First-principles data

| crystal | symmetry | system | functional | remark | result |
|---|---|---|---|---|---|
| β-silicon nitride | - | oxygen–carbon defect pair (O<sub>i</sub>–C<sub>N</sub>), charge +2, spin 1/2, on the N site with 3 Si at a mean 1.73 Å, about C1 symmetry, nucleus: N with 1 C at 1.46 Å and 3 Si at 1.92 to 1.94 Å, 1.46 Å from the atom with the most spin | DD-PBE0 on HSE06 geometries | - | isotropic ¹⁴N hfcc -2.98 MHz; ¹⁴N dipolar HFCC A<sub>dip</sub> (A∥ = A<sub>iso</sub> + 2A_dip) 2.24 MHz; ¹⁴N quadrupole coupling constant e²qQ/h 2.12 MHz; site spin magnetisation (Voronoi-cell integration) 0.038 electrons |
| wurtzite AlN | P63mc | interstitial N, charge -2, spin 1/2, about Cs symmetry, nucleus: N with 4 Al at 1.75 to 1.97 Å, with the most spin | DD-PBE0 on HSE06 geometries | this charge is never the stable one | isotropic ¹⁴N hfcc 45.2 MHz; ¹⁴N dipolar HFCC A<sub>dip</sub> (A∥ = A<sub>iso</sub> + 2A_dip) 23.6 MHz; ¹⁴N quadrupole coupling constant e²qQ/h 2.23 MHz; site spin magnetisation (Voronoi-cell integration) 0.428 electrons |
| wurtzite gallium nitride | P6<sub>3</sub>mc | antimony-on-nitrogen substitution, charge +2, spin 1, about C1 symmetry, nucleus: N with 4 Ga at 1.90 to 1.98 Å, 3.25 Å from the atom with the most spin, mean of 2 alike | r²SCAN on HSE06 geometries | the ground state is unsure; in a test radical the isotropic part was over 25% off the all-electron value | isotropic ¹⁴N hfcc 6.61 MHz; ¹⁴N dipolar HFCC A<sub>dip</sub> (A∥ = A<sub>iso</sub> + 2A_dip) 2.58 MHz |
| Si2N2O | Cmc21 | N on O's site, charge +1, spin 1, about Cs symmetry, nucleus: N with 3 Si at 1.69 to 1.74 Å, 2.79 Å from the atom with the most spin, mean of 2 alike | DD-PBE0 on HSE06 geometries | HSE06, which gave the structure, may spread the hole too far | isotropic ¹⁴N hfcc 0.79 MHz; ¹⁴N dipolar HFCC A<sub>dip</sub> (A∥ = A<sub>iso</sub> + 2A_dip) 1.40 MHz; ¹⁴N quadrupole coupling constant e²qQ/h -1.79 MHz; site spin magnetisation (Voronoi-cell integration) 0.044 electrons |
| bixbyite In2O3 | Ia-3 | N on O's site next to N on O's site, charge +3, spin 1/2, about C1 symmetry, nucleus: N with 1 N at 1.18 Å and 2 In at 2.34 to 2.45 Å, part of the defect, 1.18 Å from the atom with the most spin | hybrid DFT (HSE06) | - | isotropic ¹⁴N hfcc 7.16 MHz; ¹⁴N dipolar HFCC A<sub>dip</sub> (A∥ = A<sub>iso</sub> + 2A_dip) 23.1 MHz; ¹⁴N quadrupole coupling constant e²qQ/h 5.08 MHz; η<sub>Q</sub> 0.05; site spin magnetisation (Voronoi-cell integration) 0.410 electrons; integrated s spin density inside the atomic PAW sphere 0.007 electrons |
| h-boron nitride | - | boron vacancy, at the measured lattice, charge -1, spin 1, about D3h symmetry, nucleus: N with 3 B at 1.44 to 1.47 Å, 2.45 Å from the atom with the most spin, mean of 6 alike | PBEsol on HSE06 geometries | - | isotropic ¹⁴N hfcc 5.05 MHz; ¹⁴N dipolar HFCC A<sub>dip</sub> (A∥ = A<sub>iso</sub> + 2A_dip) 0.98 MHz; ¹⁴N quadrupole coupling constant e²qQ/h 0.05 MHz; site spin magnetisation (Voronoi-cell integration) 0.031 electrons |